Relaxed structures from a DFT study of a Si vacancy near the interface of pseudomorphic Si0.5Ge0.5 on Si(001)

They can include metastable forms and reference structures, such as a clean host or a free molecule. Learned potentials proposed many of the starting structures, and made any amorphous part.

A periodic cell (Ge60Si179), relaxed in HSE06:
239
Lattice="12.174 0 0 0 12.174 0 0 0 33.1968" pbc="T T T"
Ge 7.905 0.598 0.689
Si 11.59 1.819 0.673
Si 3.043 3.022 0.733
Si 6.67 4.269 0.672
Ge 10.342 5.471 0.668
Ge 1.831 6.667 0.718
Si 5.461 7.968 0.689
Ge 9.113 9.162 0.701
Ge 0.627 10.309 0.699
Si 4.266 11.573 0.727
Ge 0.024 0.021 2.107
Si 3.651 1.207 2.112
Ge 7.247 2.455 2.108
Ge 10.995 3.627 2.1
Si 2.411 4.813 2.115
Ge 6.07 6.113 2.054
Ge 9.783 7.318 2.13
Si 1.224 8.494 2.124
Si 4.889 9.765 2.096
Si 8.473 10.962 2.122
Si 1.86 0.616 3.511
Si 5.443 1.791 3.516
Ge 9.125 3.041 3.523
Si 0.624 4.256 3.522
Ge 4.226 5.475 3.503
Ge 7.895 6.732 3.528
Si 11.633 7.879 3.519
Ge 3.051 9.15 3.507
Si 6.678 10.364 3.507
Ge 10.313 11.557 3.498
Ge 1.216 2.424 4.946
Ge 4.857 3.615 4.945
Si 0.022 6.065 4.887
Si 3.642 7.308 4.902
Si 7.282 8.569 4.896
Ge 10.985 9.706 4.9
Si 2.458 11.006 4.899
Si 6.082 12.173 4.894
Ge 9.723 1.205 4.989
Ge 8.491 4.873 4.964
Si 7.853 0.604 6.327
Ge 10.391 5.477 6.345
Ge 1.837 6.668 6.314
Ge 5.472 7.905 6.289
Ge 9.118 9.096 6.324
Ge 0.629 10.435 6.329
Si 4.262 11.6 6.258
Si 11.568 1.809 6.381
Si 3.029 3.054 6.365
Si 6.684 4.21 6.354
Ge 3.646 1.203 7.733
Si 7.265 2.397 7.709
Si 10.976 3.621 7.722
Si 2.456 4.852 7.742
Ge 6.082 6.047 7.746
Ge 1.187 8.543 7.727
Ge 4.854 9.793 7.685
Ge 8.553 10.986 7.743
Si 12.17 0.041 7.804
Si 9.725 7.283 7.752
Si 5.487 1.827 9.118
Ge 9.119 3.006 9.086
Ge 0.614 4.24 9.147
Si 4.241 5.442 9.139
Si 7.928 6.692 9.113
Ge 3.021 9.199 9.148
Si 1.816 0.627 9.168
Ge 11.523 7.913 9.187
Ge 6.691 10.363 9.161
Si 10.378 11.549 9.18
Si 4.849 3.604 10.477
Ge 8.515 4.877 10.515
Ge 3.637 7.306 10.514
Ge 6.104 0.053 10.598
Ge 9.733 1.196 10.59
Si 1.267 2.433 10.567
Si 0.026 6.073 10.555
Ge 7.304 8.476 10.563
Si 10.91 9.741 10.591
Si 2.399 11.017 10.558
Si 3.082 3.063 11.924
Ge 6.633 4.24 11.927
Si 1.845 6.618 11.926
Si 5.45 7.857 11.942
Si 7.914 0.648 12.047
Ge 11.63 1.813 11.991
Ge 10.368 5.496 11.958
Si 9.091 9.178 11.981
Ge 0.601 10.339 11.972
Ge 4.212 11.607 11.997
Si 2.81 4.965 13.288
Si 3.674 1.312 13.37
Si 7.345 2.499 13.395
Ge 11.107 3.709 13.427
Ge 5.606 5.938 13.372
Ge 9.537 7.29 13.38
Ge 1.204 8.408 13.355
Ge 4.851 9.675 13.356
Si 8.533 10.992 13.373
Si 0.004 12.144 13.405
Si 0.914 4.328 14.726
Ge 1.886 0.54 14.757
Ge 5.416 2.144 14.828
Si 9.166 3.125 14.774
Si 7.625 6.614 14.762
Ge 11.471 7.885 14.8
Ge 3.135 8.752 14.842
Ge 6.67 10.458 14.781
Si 10.352 11.558 14.761
Ge 9.73 1.245 16.149
Si 6.029 0.163 16.185
Ge 1.29 2.451 16.183
Si 8.469 4.901 16.159
Ge 0.065 6.035 16.189
Ge 7.25 8.517 16.185
Si 10.936 9.764 16.177
Ge 2.502 10.786 16.185
Si 4.724 4.151 16.267
Si 3.828 6.778 16.278
Si 10.323 5.46 17.528
Si 9.135 9.13 17.548
Si 7.878 0.633 17.551
Si 11.578 1.85 17.551
Si 3.089 3.105 17.613
Si 6.677 4.318 17.582
Si 1.887 6.649 17.617
Si 5.452 7.856 17.614
Si 0.593 10.323 17.553
Si 4.29 11.572 17.568
Si 0.01 0.006 18.895
Si 3.671 1.228 18.922
Si 7.277 2.453 18.915
Si 10.931 3.653 18.918
Si 9.763 7.301 18.902
Si 1.242 8.515 18.919
Si 4.867 9.732 18.925
Si 8.505 10.962 18.896
Si 2.405 4.851 19.017
Si 6.138 6.103 19.004
Si 1.825 0.623 20.268
Si 5.481 1.825 20.297
Si 9.111 3.046 20.278
Si 0.563 4.252 20.323
Si 4.272 5.478 20.317
Si 7.966 6.71 20.321
Si 11.584 7.9 20.272
Si 3.044 9.148 20.292
Si 6.703 10.334 20.278
Si 10.345 11.571 20.25
Si 9.732 1.212 21.629
Si 10.961 9.744 21.617
Si 2.433 10.974 21.641
Si 6.092 12.164 21.64
Si 1.201 2.424 21.654
Si 4.872 3.648 21.664
Si 8.538 4.867 21.661
Si 12.164 6.091 21.665
Si 3.657 7.316 21.652
Si 7.326 8.532 21.66
Si 7.916 0.601 23
Si 11.552 1.817 23.006
Si 3.035 3.042 23.005
Si 6.703 4.261 23.012
Si 10.35 5.478 23.027
Si 1.828 6.701 23.006
Si 5.488 7.918 23.006
Si 9.149 9.141 23.007
Si 0.604 10.355 22.992
Si 4.262 11.569 23
Si 3.652 1.218 24.361
Si 7.311 2.43 24.362
Si 10.961 3.646 24.372
Si 2.434 4.871 24.363
Si 6.09 6.089 24.366
Si 9.74 7.31 24.371
Si 1.213 8.53 24.357
Si 4.872 9.743 24.36
Si 8.529 10.96 24.368
Si 12.166 12.17 24.365
Si 1.824 0.61 25.717
Si 5.481 1.826 25.717
Si 9.133 3.039 25.727
Si 0.612 4.262 25.726
Si 4.262 5.477 25.72
Si 7.914 6.698 25.727
Si 11.567 7.918 25.726
Si 3.042 9.134 25.714
Si 6.697 10.348 25.719
Si 10.347 11.566 25.733
Si 6.087 0 27.076
Si 9.741 1.218 27.091
Si 1.222 2.437 27.081
Si 4.874 3.65 27.078
Si 8.523 4.867 27.083
Si 0 6.09 27.083
Si 3.647 7.305 27.072
Si 7.301 8.523 27.082
Si 10.954 9.74 27.089
Si 2.435 10.959 27.073
Si 7.908 0.608 28.44
Si 11.572 1.829 28.442
Si 3.049 3.045 28.438
Si 6.697 4.256 28.442
Si 10.348 5.477 28.441
Si 1.827 6.7 28.44
Si 5.472 7.907 28.431
Si 9.124 9.132 28.444
Si 0.613 10.353 28.436
Si 4.26 11.566 28.433
Si 0.014 0.004 29.8
Si 3.652 1.218 29.795
Si 7.298 2.428 29.805
Si 10.962 3.652 29.802
Si 2.441 4.874 29.797
Si 6.078 6.082 29.794
Si 9.729 7.301 29.799
Si 1.219 8.531 29.796
Si 4.866 9.734 29.784
Si 8.517 10.961 29.802
Si 11.56 7.918 31.143
Si 6.681 10.348 31.149
Si 10.356 11.573 31.146
Si 1.839 0.606 31.169
Si 5.465 1.828 31.165
Si 9.131 3.037 31.154
Si 0.622 4.254 31.154
Si 4.26 5.479 31.169
Si 7.896 6.695 31.155
Si 3.049 9.133 31.155
Si 9.767 1.221 32.514
Si 1.239 2.435 32.529
Si 4.845 3.647 32.536
Si 8.483 4.854 32.5
Si 0.006 6.09 32.483
Si 3.667 7.318 32.52
Si 7.274 8.522 32.508
Si 10.954 9.746 32.493
Si 2.474 10.957 32.526
Si 6.053 12.164 32.511

A periodic cell (Ge60Si179, charge -1, net moment 1 μB), relaxed in HSE06:
239
Lattice="12.174 0 0 0 12.174 0 0 0 33.1968" pbc="T T T"
Ge 7.906 0.597 0.693
Si 11.59 1.819 0.676
Si 3.044 3.022 0.736
Si 6.67 4.268 0.674
Ge 10.342 5.471 0.67
Ge 1.832 6.668 0.72
Si 5.461 7.968 0.691
Ge 9.113 9.162 0.704
Ge 0.626 10.31 0.703
Si 4.266 11.573 0.729
Ge 0.023 0.022 2.114
Si 3.652 1.207 2.116
Ge 7.247 2.454 2.113
Ge 10.995 3.628 2.104
Si 2.412 4.814 2.118
Ge 6.069 6.112 2.057
Ge 9.783 7.317 2.135
Si 1.226 8.496 2.129
Si 4.889 9.765 2.099
Si 8.474 10.962 2.128
Si 1.862 0.616 3.518
Si 5.442 1.79 3.523
Ge 9.124 3.042 3.528
Si 0.626 4.257 3.526
Ge 4.226 5.475 3.509
Ge 7.894 6.732 3.534
Si 11.634 7.878 3.522
Ge 3.053 9.151 3.515
Si 6.677 10.365 3.513
Ge 10.314 11.556 3.509
Si 0.025 6.065 4.892
Si 3.643 7.308 4.91
Si 7.279 8.569 4.901
Ge 10.989 9.701 4.908
Si 2.461 11.008 4.91
Si 6.079 12.171 4.905
Ge 9.72 1.208 4.997
Ge 1.22 2.425 4.951
Ge 4.859 3.616 4.953
Ge 8.491 4.872 4.972
Si 7.847 0.612 6.337
Ge 10.393 5.477 6.349
Ge 1.839 6.666 6.323
Ge 5.471 7.904 6.3
Ge 9.116 9.097 6.327
Ge 0.636 10.425 6.34
Si 4.263 11.599 6.279
Si 11.57 1.81 6.383
Si 3.031 3.054 6.375
Si 6.683 4.213 6.366
Si 7.259 2.404 7.727
Si 10.98 3.621 7.726
Ge 1.199 8.535 7.749
Ge 4.851 9.786 7.707
Ge 8.55 10.988 7.744
Si 12.171 0.038 7.802
Ge 3.652 1.21 7.753
Si 2.459 4.851 7.754
Ge 6.08 6.048 7.762
Si 9.721 7.284 7.753
Ge 9.122 3.015 9.091
Si 7.931 6.695 9.119
Si 1.812 0.618 9.17
Si 5.481 1.853 9.154
Ge 0.615 4.236 9.153
Si 4.24 5.44 9.159
Ge 11.519 7.907 9.188
Ge 3.036 9.166 9.189
Ge 6.698 10.364 9.17
Si 10.378 11.55 9.176
Si 4.839 3.628 10.532
Ge 8.505 4.877 10.525
Ge 6.1 0.056 10.603
Ge 9.726 1.193 10.586
Si 1.262 2.42 10.568
Si 0.031 6.074 10.558
Ge 3.662 7.276 10.579
Ge 7.309 8.48 10.572
Si 10.919 9.747 10.586
Si 2.406 11.01 10.561
Si 3.039 3.075 11.946
Si 7.908 0.653 12.049
Ge 11.616 1.809 11.989
Ge 6.633 4.302 11.967
Ge 10.369 5.496 11.95
Si 1.836 6.578 11.951
Si 5.51 7.814 11.986
Si 9.109 9.185 11.976
Ge 0.608 10.335 11.972
Ge 4.214 11.601 12.005
Ge 1.24 8.406 13.348
Ge 4.884 9.666 13.345
Si 3.651 1.31 13.364
Si 7.309 2.504 13.385
Ge 11.019 3.681 13.428
Si 2.668 4.91 13.37
Ge 9.621 7.319 13.382
Si 8.54 10.997 13.369
Si -0.001 12.14 13.401
Ge 5.687 5.97 13.52
Si 0.79 4.282 14.708
Si 7.738 6.654 14.732
Ge 1.875 0.532 14.757
Ge 5.387 2.153 14.812
Si 9.108 3.112 14.776
Ge 11.525 7.903 14.799
Ge 3.168 8.739 14.824
Ge 6.682 10.464 14.781
Si 10.353 11.559 14.76
Ge 9.721 1.244 16.146
Si 6.025 0.175 16.171
Ge 1.264 2.444 16.178
Si 4.705 4.186 16.221
Si 8.481 4.92 16.153
Ge 0.055 6.025 16.184
Si 3.842 6.744 16.237
Ge 7.281 8.52 16.176
Si 10.947 9.767 16.176
Ge 2.509 10.771 16.169
Si 7.871 0.635 17.546
Si 6.666 4.334 17.549
Si 10.325 5.459 17.531
Si 9.144 9.14 17.549
Si 0.602 10.323 17.549
Si 11.569 1.841 17.553
Si 3.086 3.115 17.581
Si 1.897 6.64 17.589
Si 5.459 7.846 17.58
Si 4.29 11.572 17.554
Si 0.009 0.001 18.894
Si 3.665 1.235 18.898
Si 7.273 2.47 18.892
Si 10.934 3.652 18.917
Si 9.761 7.303 18.9
Si 1.243 8.502 18.9
Si 4.872 9.724 18.899
Si 8.506 10.968 18.894
Si 2.406 4.849 19.002
Si 6.137 6.106 18.989
Si 1.829 0.626 20.257
Si 5.478 1.831 20.275
Si 9.106 3.049 20.268
Si 0.568 4.252 20.316
Si 4.272 5.479 20.302
Si 7.962 6.712 20.313
Si 11.586 7.899 20.264
Si 3.047 9.143 20.271
Si 6.7 10.332 20.265
Si 10.344 11.572 20.251
Si 9.73 1.217 21.623
Si 1.204 2.424 21.647
Si 3.657 7.316 21.64
Si 10.961 9.741 21.611
Si 2.436 10.971 21.624
Si 6.089 12.168 21.622
Si 4.872 3.649 21.651
Si 8.536 4.869 21.654
Si 12.165 6.09 21.657
Si 7.322 8.533 21.652
Si 7.912 0.602 22.989
Si 11.552 1.819 22.999
Si 3.037 3.043 22.998
Si 6.701 4.261 23.004
Si 10.35 5.478 23.02
Si 1.83 6.702 22.999
Si 5.486 7.918 22.998
Si 9.148 9.14 23.001
Si 0.607 10.356 22.982
Si 4.262 11.57 22.987
Si 3.652 1.218 24.353
Si 7.31 2.43 24.355
Si 10.961 3.648 24.366
Si 2.435 4.872 24.357
Si 6.089 6.089 24.359
Si 9.739 7.31 24.366
Si 1.214 8.531 24.35
Si 4.871 9.745 24.352
Si 8.527 10.961 24.36
Si 12.167 12.17 24.357
Si 1.824 0.611 25.711
Si 5.48 1.825 25.712
Si 9.133 3.039 25.721
Si 0.612 4.264 25.721
Si 4.262 5.478 25.715
Si 7.913 6.698 25.722
Si 11.567 7.919 25.72
Si 3.042 9.136 25.709
Si 6.696 10.348 25.713
Si 10.347 11.567 25.725
Si 6.087 0 27.072
Si 9.741 1.218 27.086
Si 1.222 2.438 27.076
Si 4.873 3.65 27.074
Si 8.522 4.866 27.078
Si 0 6.091 27.08
Si 3.647 7.306 27.068
Si 7.301 8.523 27.078
Si 10.954 9.741 27.084
Si 2.434 10.96 27.069
Si 7.908 0.608 28.437
Si 11.572 1.829 28.439
Si 3.048 3.046 28.435
Si 6.696 4.255 28.439
Si 10.348 5.478 28.438
Si 1.827 6.702 28.438
Si 5.472 7.908 28.429
Si 9.124 9.132 28.441
Si 0.612 10.354 28.433
Si 4.259 11.567 28.43
Si 0.013 0.005 29.798
Si 3.652 1.218 29.794
Si 7.299 2.428 29.804
Si 10.961 3.652 29.8
Si 2.441 4.875 29.795
Si 6.078 6.082 29.793
Si 9.728 7.302 29.797
Si 1.218 8.532 29.795
Si 4.866 9.735 29.783
Si 8.517 10.961 29.801
Si 11.56 7.918 31.142
Si 6.681 10.348 31.149
Si 10.356 11.574 31.146
Si 1.839 0.607 31.169
Si 5.465 1.828 31.165
Si 9.131 3.037 31.154
Si 0.622 4.255 31.154
Si 4.26 5.48 31.168
Si 7.896 6.695 31.155
Si 3.049 9.134 31.155
Si 9.767 1.221 32.516
Si 1.238 2.436 32.531
Si 4.845 3.647 32.537
Si 8.483 4.853 32.502
Si 0.006 6.091 32.484
Si 3.668 7.319 32.52
Si 7.274 8.522 32.51
Si 10.954 9.746 32.495
Si 2.474 10.958 32.527
Si 6.054 12.163 32.512

A periodic cell (Ge60Si179, charge -2), relaxed in HSE06:
239
Lattice="12.174 0 0 0 12.174 0 0 0 33.1968" pbc="T T T"
Ge 7.912 0.585 0.702
Si 11.594 1.808 0.684
Si 3.047 3.009 0.742
Si 6.674 4.255 0.68
Ge 10.345 5.459 0.677
Ge 1.836 6.659 0.724
Si 5.466 7.957 0.695
Ge 9.117 9.152 0.711
Ge 0.63 10.3 0.709
Si 4.272 11.561 0.736
Ge 0.029 0.009 2.127
Si 3.658 1.192 2.126
Ge 7.25 2.44 2.125
Ge 10.996 3.612 2.115
Si 2.416 4.801 2.124
Ge 6.074 6.099 2.064
Ge 9.788 7.304 2.144
Si 1.232 8.484 2.136
Si 4.899 9.751 2.11
Si 8.483 10.949 2.142
Si 1.873 0.594 3.532
Si 5.448 1.766 3.539
Ge 9.128 3.019 3.547
Si 0.632 4.238 3.536
Ge 4.233 5.454 3.517
Ge 7.901 6.71 3.546
Si 11.644 7.859 3.533
Ge 3.064 9.131 3.525
Si 6.689 10.341 3.531
Ge 10.324 11.536 3.53
Si 0.032 6.044 4.905
Si 3.653 7.284 4.921
Si 7.294 8.542 4.924
Ge 11.004 9.676 4.929
Si 2.476 10.982 4.928
Si 6.084 12.144 4.926
Ge 9.723 1.183 5.024
Ge 1.23 2.406 4.962
Ge 4.866 3.594 4.966
Ge 8.498 4.853 4.99
Ge 1.853 6.631 6.337
Ge 5.48 7.874 6.317
Si 4.274 11.563 6.31
Si 7.848 0.576 6.367
Si 11.585 1.788 6.397
Si 3.042 3.027 6.393
Si 6.69 4.188 6.384
Ge 10.403 5.454 6.369
Ge 9.138 9.059 6.355
Ge 0.66 10.385 6.364
Si 7.262 2.379 7.75
Si 11 3.599 7.744
Ge 4.856 9.739 7.744
Si 0.015 0.008 7.805
Ge 3.665 1.184 7.775
Si 2.475 4.821 7.778
Ge 6.087 6.02 7.786
Si 9.747 7.25 7.798
Ge 1.22 8.487 7.78
Ge 8.55 10.941 7.773
Ge 9.138 2.986 9.099
Si 7.937 6.668 9.144
Si 1.823 0.581 9.187
Si 5.487 1.834 9.189
Ge 0.635 4.206 9.182
Si 4.254 5.4 9.194
Ge 11.562 7.848 9.244
Ge 3.054 9.087 9.242
Ge 6.701 10.301 9.216
Si 10.398 11.512 9.17
Ge 8.521 4.847 10.531
Ge 6.107 0.018 10.614
Ge 9.743 1.15 10.575
Si 1.275 2.382 10.588
Si 4.84 3.605 10.589
Si 0.106 6.021 10.646
Ge 7.296 8.411 10.649
Si 10.934 9.718 10.588
Si 2.412 10.957 10.564
Ge 3.683 7.193 10.67
Si 7.935 0.608 12.034
Ge 11.612 1.78 11.993
Si 3.03 3.025 11.993
Ge 6.676 4.25 11.991
Ge 10.381 5.472 11.958
Si 9.131 9.165 11.981
Ge 0.615 10.302 11.982
Ge 4.219 11.538 11.997
Si 1.913 6.47 12.111
Si 5.512 7.712 12.115
Si 3.669 1.234 13.356
Si 7.301 2.421 13.376
Ge 10.947 3.637 13.428
Ge 9.71 7.332 13.381
Ge 1.277 8.393 13.371
Ge 4.907 9.64 13.372
Si 8.556 10.971 13.37
Si 0.004 12.117 13.407
Si 2.657 4.726 13.599
Ge 5.906 5.867 13.683
Si 0.664 4.226 14.729
Ge 1.863 0.555 14.757
Ge 5.368 2.15 14.78
Si 9.06 3.091 14.778
Si 7.888 6.683 14.762
Ge 11.569 7.919 14.819
Ge 6.701 10.465 14.789
Si 10.354 11.557 14.765
Ge 3.157 8.829 14.852
Si 4.555 4.511 15.669
Si 6.019 0.186 16.138
Ge 9.704 1.241 16.148
Ge 1.226 2.441 16.199
Si 8.492 4.914 16.174
Ge 0.046 6.026 16.195
Ge 7.293 8.529 16.184
Si 10.948 9.779 16.186
Ge 2.491 10.827 16.182
Si 3.786 6.901 16.264
Si 6.502 4.405 17.343
Si 3.145 3.266 17.373
Si 7.839 0.669 17.535
Si 10.322 5.47 17.545
Si 4.283 11.635 17.542
Si 11.54 1.844 17.564
Si 1.866 6.704 17.602
Si 5.443 7.922 17.586
Si 9.139 9.169 17.559
Si 0.589 10.361 17.56
Si 3.659 1.37 18.785
Si 7.206 2.572 18.779
Si 12.166 0.028 18.907
Si 10.928 3.668 18.921
Si 2.415 4.871 18.936
Si 6.111 6.117 18.918
Si 9.745 7.322 18.901
Si 1.209 8.543 18.913
Si 4.867 9.793 18.898
Si 8.493 11.009 18.89
Si 1.849 0.693 20.197
Si 5.462 1.887 20.213
Si 9.051 3.087 20.21
Si 0.585 4.277 20.282
Si 4.261 5.509 20.261
Si 7.922 6.726 20.277
Si 11.561 7.93 20.271
Si 3.039 9.18 20.257
Si 6.69 10.376 20.267
Si 10.326 11.601 20.255
Si 6.073 0.053 21.589
Si 9.695 1.264 21.591
Si 1.203 2.455 21.624
Si 4.862 3.684 21.619
Si 8.516 4.894 21.626
Si 12.165 6.108 21.636
Si 3.649 7.341 21.614
Si 7.305 8.552 21.629
Si 10.939 9.769 21.615
Si 2.434 11.027 21.585
Si 7.894 0.637 22.972
Si 11.536 1.851 22.964
Si 3.034 3.07 22.978
Si 6.688 4.285 22.984
Si 10.34 5.496 22.992
Si 1.825 6.726 22.98
Si 5.473 7.94 22.981
Si 9.126 9.157 22.992
Si 0.605 10.395 22.954
Si 4.256 11.606 22.963
Si 12.151 0.027 24.332
Si 3.644 1.245 24.339
Si 7.298 2.458 24.344
Si 10.952 3.67 24.347
Si 2.43 4.895 24.342
Si 6.08 6.111 24.345
Si 9.731 7.325 24.349
Si 1.21 8.561 24.326
Si 4.862 9.773 24.329
Si 8.508 10.986 24.341
Si 1.813 0.632 25.693
Si 5.472 1.843 25.703
Si 9.127 3.056 25.709
Si 0.606 4.281 25.705
Si 4.256 5.494 25.706
Si 7.907 6.711 25.71
Si 11.564 7.938 25.7
Si 3.037 9.156 25.692
Si 6.685 10.366 25.701
Si 10.336 11.584 25.705
Si 6.079 0.015 27.065
Si 9.735 1.231 27.075
Si 1.215 2.454 27.066
Si 4.868 3.665 27.068
Si 8.518 4.88 27.071
Si 12.171 6.108 27.066
Si 3.643 7.324 27.057
Si 7.295 8.537 27.066
Si 10.947 9.756 27.068
Si 2.426 10.978 27.056
Si 7.905 0.615 28.431
Si 11.569 1.836 28.431
Si 3.044 3.054 28.43
Si 6.695 4.262 28.435
Si 10.347 5.487 28.43
Si 1.825 6.711 28.429
Si 5.469 7.916 28.422
Si 9.121 9.14 28.432
Si 0.607 10.362 28.423
Si 4.253 11.575 28.423
Si 0.011 0.01 29.794
Si 3.649 1.224 29.792
Si 7.297 2.432 29.801
Si 10.96 3.658 29.795
Si 2.439 4.881 29.791
Si 6.077 6.088 29.789
Si 9.727 7.308 29.792
Si 1.215 8.539 29.789
Si 4.863 9.741 29.778
Si 8.516 10.966 29.796
Si 11.56 7.918 31.142
Si 6.682 10.347 31.147
Si 10.356 11.572 31.145
Si 1.839 0.604 31.169
Si 5.466 1.825 31.165
Si 9.133 3.035 31.154
Si 0.622 4.254 31.154
Si 4.261 5.478 31.168
Si 7.897 6.694 31.155
Si 3.049 9.133 31.153
Si 9.77 1.217 32.52
Si 1.239 2.431 32.534
Si 4.846 3.643 32.54
Si 8.484 4.849 32.504
Si 0.006 6.087 32.486
Si 3.669 7.316 32.521
Si 7.277 8.52 32.511
Si 10.956 9.743 32.498
Si 2.476 10.954 32.531
Si 6.057 12.159 32.516
